Simulation summary

At the transition-state theory on PBEsol level, a single B adatom on Ru(10-10) (remark: the same calculation in r2SCAN+rVV10 missed its lab check on barriers) shows a surface-diffusion hop rate per path, second-lowest-barrier direction, 25 °C of 5.4e-07 s⁻¹, a surface-diffusion hop rate per path, second-lowest-barrier direction, 100 °C of 0.0038 s⁻¹, a surface-diffusion hop rate per path, second-lowest-barrier direction, 250 °C of 95 s⁻¹ and a surface-diffusion hop rate per path, second-lowest-barrier direction, 400 °C of 26000 s⁻¹.
According to transition-state theory on rev-vdW-DF2 with r2SCAN+rVV10's prefactor, a single Ni adatom on bare wurtzite ZnO(10-10) (remark: the same calculation in r2SCAN+rVV10 missed its lab check on barriers; the adatom is metastable, as it's lower once it enters or rearranges the surface; assumes that the spin changes freely along the path) has a surface-diffusion hop rate per path, second-lowest-barrier direction, 25 °C of 1.9e-12 s⁻¹, a surface-diffusion hop rate per path, second-lowest-barrier direction, 100 °C of 1.6e-07 s⁻¹, a surface-diffusion hop rate per path, second-lowest-barrier direction, 250 °C of 0.064 s⁻¹ and a surface-diffusion hop rate per path, second-lowest-barrier direction, 400 °C of 82 s⁻¹.
At the transition-state theory on PBEsol level, a single Pt atom adsorbed on Rh(110) (remark: the same calculation in r2SCAN+rVV10 missed its lab check on barriers) shows a surface-diffusion hop rate per path, second-lowest-barrier direction, 25 °C of 1e-16 s⁻¹, a surface-diffusion hop rate per path, second-lowest-barrier direction, 100 °C of 4.8e-11 s⁻¹, a surface-diffusion hop rate per path, second-lowest-barrier direction, 250 °C of 0.00014 s⁻¹ and a surface-diffusion hop rate per path, second-lowest-barrier direction, 400 °C of 0.54 s⁻¹.
At the transition-state theory on PBEsol with r2SCAN+rVV10's prefactor level, a single Ge atom adsorbed on Mo(211) (remark: the same calculation in r2SCAN+rVV10 missed its lab check on barriers) shows a surface-diffusion hop rate per path, second-lowest-barrier direction, 25 °C of 1.3e-17 s⁻¹, a surface-diffusion hop rate per path, second-lowest-barrier direction, 100 °C of 1e-11 s⁻¹, a surface-diffusion hop rate per path, second-lowest-barrier direction, 250 °C of 5.5e-05 s⁻¹ and a surface-diffusion hop rate per path, second-lowest-barrier direction, 400 °C of 0.29 s⁻¹.
At the transition-state theory on RPBE with r2SCAN+rVV10's prefactor level, a lone Mg ad-atom directly on NiAl(110), with no layer in between (remark: the same calculation in r2SCAN+rVV10 missed its lab check on barriers) shows a surface-diffusion hop rate per path, second-lowest-barrier direction, 25 °C of 66000 s⁻¹, a surface-diffusion hop rate per path, second-lowest-barrier direction, 100 °C of 2.4e+06 s⁻¹, a surface-diffusion hop rate per path, second-lowest-barrier direction, 250 °C of 1.4e+08 s⁻¹ and a surface-diffusion hop rate per path, second-lowest-barrier direction, 400 °C of 1.4e+09 s⁻¹.
At the transition-state theory on r2SCAN+rVV10 level, an individual Co adatom on Cu(110) at +3% (tensile) in-plane biaxial strain (remark: not checked against measurements; the adatom is metastable, as it's lower once it enters or rearranges the surface) shows a surface-diffusion hop rate per path, second-lowest-barrier direction, 25 °C of 4.3e-12 s⁻¹, a surface-diffusion hop rate per path, second-lowest-barrier direction, 100 °C of 2.7e-07 s⁻¹, a surface-diffusion hop rate per path, second-lowest-barrier direction, 250 °C of 0.077 s⁻¹ and a surface-diffusion hop rate per path, second-lowest-barrier direction, 400 °C of 82 s⁻¹.
At the transition-state theory on r2SCAN+rVV10 level, a single Ni atom adsorbed on Al(110) (remark: this method missed its lab check on barriers; the adatom is metastable, as it's lower once it enters or rearranges the surface) shows a surface-diffusion hop rate per path, second-lowest-barrier direction, 25 °C of 1.1e-14 s⁻¹, a surface-diffusion hop rate per path, second-lowest-barrier direction, 100 °C of 2.2e-09 s⁻¹, a surface-diffusion hop rate per path, second-lowest-barrier direction, 250 °C of 0.0026 s⁻¹ and a surface-diffusion hop rate per path, second-lowest-barrier direction, 400 °C of 6.2 s⁻¹.
According to transition-state theory on RPBE with rev-vdW-DF2's prefactor, a single hydrogen atom on the clean, distorted (100) face of cubic TaN (remark: the same calculation in r2SCAN+rVV10 missed its lab check on barriers; a soft, vacancy-free slab, unlike the real crystal) has a surface-diffusion hop rate per path, second-lowest-barrier direction, 25 °C of 0.67 s⁻¹, a surface-diffusion hop rate per path, second-lowest-barrier direction, 100 °C of 310 s⁻¹, a surface-diffusion hop rate per path, second-lowest-barrier direction, 250 °C of 350000 s⁻¹ and a surface-diffusion hop rate per path, second-lowest-barrier direction, 400 °C of 1.7e+07 s⁻¹.
At the transition-state theory on r2SCAN+rVV10 level, a lone Zr ad-atom directly on GaN(101̄0), with no layer in between (remark: this method missed its lab check on barriers; the adatom is metastable, as it's lower once it enters or rearranges the surface; assumes that the spin changes freely along the path) shows a surface-diffusion hop rate per path, second-lowest-barrier direction, 25 °C of 6.6e-47 s⁻¹, a surface-diffusion hop rate per path, second-lowest-barrier direction, 100 °C of 5.4e-35 s⁻¹, a surface-diffusion hop rate per path, second-lowest-barrier direction, 250 °C of 2.1e-21 s⁻¹ and a surface-diffusion hop rate per path, second-lowest-barrier direction, 400 °C of 7e-14 s⁻¹.
At the transition-state theory on rev-vdW-DF2 level, a single Ge adatom on bare RuAl(110) (remark: the same calculation in r2SCAN+rVV10 missed its lab check on barriers) shows a surface-diffusion hop rate per path, second-lowest-barrier direction, 25 °C of 0.00056 s⁻¹, a surface-diffusion hop rate per path, second-lowest-barrier direction, 100 °C of 0.97 s⁻¹, a surface-diffusion hop rate per path, second-lowest-barrier direction, 250 °C of 4800 s⁻¹ and a surface-diffusion hop rate per path, second-lowest-barrier direction, 400 °C of 540000 s⁻¹.
According to transition-state theory on rev-vdW-DF2 with r2SCAN+rVV10's prefactor, a lone Ga ad-atom directly on InAs(110), with no layer in between (remark: the same calculation in r2SCAN+rVV10 missed its lab check on barriers) has a surface-diffusion hop rate per path, second-lowest-barrier direction, 25 °C of 14000 s⁻¹, a surface-diffusion hop rate per path, second-lowest-barrier direction, 100 °C of 600000 s⁻¹, a surface-diffusion hop rate per path, second-lowest-barrier direction, 250 °C of 4.3e+07 s⁻¹ and a surface-diffusion hop rate per path, second-lowest-barrier direction, 400 °C of 4.6e+08 s⁻¹.